Calculated properties

Task: estimate the HSE06 result for Pd₇Pb in Fm3̄m.
Answer: density of states N(E) averaged over approximately EF ± 0.2 eV 0.782 states/eV per atom

Q: What does r2SCAN+rVV10 give for TaW₆Co in P4/mmm?
A: The density of states N(E) averaged over approximately EF ± 0.2 eV is 0.489 states/eV per atom, the spin polarization ratio near the Fermi energy is 9.86 % and the maximum local spin moment is 1.782 μB.

Q: What does r²SCAN give for PdCu₂Si in I4̄m2?
A: The density of states N(E) averaged over approximately EF ± 0.2 eV is 0.373 states/eV per atom and the total energy with respect to the I4/mmm structure is -6.70 meV atom⁻¹.

Q: What does HSE06 give for TaSn₂S₄Se₂ in C2/m?
A: The density of states N(E) averaged over approximately EF ± 0.2 eV is 0.194 states/eV per atom.

Task: estimate the rSCAN result for BaLa₂O₂ in I4/mmm (remark: doubtful: the average over energy may be far from the value at the Fermi level itself, and can even change the other way).
Answer: density of states N(E) averaged over approximately EF ± 0.2 eV 0.894 states/eV per atom

Q: What does PBEsol give for B1 ScSb?
A: The density of states N(E) averaged over approximately EF ± 0.2 eV is 0.186 states/eV per atom, the average band velocity magnitude at EF is 6.924 10⁵ m/s, the VRH shear modulus G is 38.21 GPa, the VRH Young's modulus is 97.43 GPa, the C11 is 169.7 GPa and the C12 is 23.32 GPa.

Task: estimate the r2SCAN+rVV10 result for ordered Ga₂S₀.₅Se₀.₅Te₂ in R3m.
Answer: density of states N(E) averaged over approximately EF ± 0.2 eV 0.311 states/eV per atom

Q: What does optB86b-vdW give for ordered Hf₀.₅Ti₀.₅NiSi in Amm2?
A: The density of states N(E) averaged over approximately EF ± 0.2 eV is 0.578 states/eV per atom.

Task: estimate the PBEsol result for Zr2HgAl in P4/mmm.
Answer: density of states N(E) averaged over approximately EF ± 0.2 eV 0.724 states/eV per atom and average band velocity magnitude at EF 3.996 10⁵ m/s

Q: What does LDA give for WAsBi in I4/mmm (on the lattice of WSbBi)?
A: The density of states N(E) averaged over approximately EF ± 0.2 eV is 0.752 states/eV per atom.

Task: estimate the HSE06 result for Hg₆Cu in R3̄m.
Answer: density of states N(E) averaged over approximately EF ± 0.2 eV 0.245 states/eV per atom

Task: estimate the LDA result for VTe₂ in R3m (remark: doubtful: differences from other cells or methods may come from unequal k-meshes, smearings or other settings).
Answer: density of states N(E) averaged over approximately EF ± 0.2 eV 0.764 states/eV per atom, spin polarization ratio near the Fermi energy -23.66 % and maximum local spin moment 0.593 μB

Task: estimate the rSCAN result for Nb₃MoN₄ in P6̄m2 (+1.5% biaxial strain in the (0001) plane).
Answer: density of states N(E) averaged over approximately EF ± 0.2 eV 0.296 states/eV per atom, strain energy 10.12 meV atom⁻¹ and average in-plane normal stress (+ tensile, − compressive) 10.33 GPa

Task: estimate the r²SCAN result for Zr₄BN₃ in Pm3̄m (at 2 GPa).
Answer: density of states N(E) averaged over approximately EF ± 0.2 eV 0.298 states/eV per atom

Q: What does LAK give for Hf3PdCoAuAl3 in P-6?
A: The density of states N(E) averaged over approximately EF ± 0.2 eV is 0.313 states/eV per atom.

Task: estimate the SG4 result for LuNi₄Ga₂Al in R3̄m (-0.5% biaxial strain in the (10-10) plane).
Answer: density of states N(E) averaged over approximately EF ± 0.2 eV 0.487 states/eV per atom